Simulation summary

Au2Ag3 in I4/mmm, Zn substituting for Ag (next to 4 Ag and 8 Au), 1 in 15 by vdW-DF-cx (remark: doubtful: it includes the strain energy of another functional's geometry) => substitution energy -0.38 eV
Hf4NiAl in No. 97, zinc incorporated on the aluminum sublattice, 1 in 4 by SG4 => substitution energy 0.33 eV
Ag3AuSe2 in I4132, P substituting for Se, 1 in 8 by WC (remark: doubtful: it includes the strain energy of another functional's geometry) => substitution energy 0.69 eV
InGaN2 in No. 6, scandium incorporated on the indium sublattice (site 2 of 3), 1 in 6 by DFT-PBEsol => substitution energy -3.32 eV
AuTeH in No. 2, bismuth incorporated on the tellurium sublattice, 1 in 12 by r²SCAN+D3(BJ) => substitution energy 0.61 eV
Hf4S4Se3Te in No. 156, arsenic incorporated on the sulfur sublattice (site 1 of 4), 1 in 12 by SevenNet-l3i5 (machine-learned potential) (remark: doubtful: it includes the strain energy of another functional's geometry) => substitution energy 2.24 eV
HfTaS2Se2 in No. 156, tellurium incorporated on the sulfur sublattice (next to 3 Hf), 1 in 8 by PET-OMat-S (machine-learned potential) (remark: doubtful: it includes the strain energy of another functional's geometry) => substitution energy 1.32 eV
Ca2SnO4 (dicalcium stannate) in No. 55, vanadium incorporated on the tin sublattice, 1 in 4 by DFT-r2SCAN => substitution energy -2.08 eV
B2 RuAl in Pm-3m, V substituting for Ru, 1 in 16 by DFT-HSE06 (remark: doubtful: it includes the strain energy of another functional's geometry) => substitution energy 0.08 eV
Ti2W4CN5 in No. 156, boron incorporated on the carbon sublattice, 1 in 4 by DFT-HSE06 => substitution energy 1.24 eV
MgCdZn2Se4 in Pmm2, Be substituting for Mg, 1 in 4 by DFT-HSE06 => substitution energy 1.22 eV
Ti2ZnSn in P4/mmm, Al substituting for Sn, 1 in 8 by DFT-PBEsol => substitution energy 0.05 eV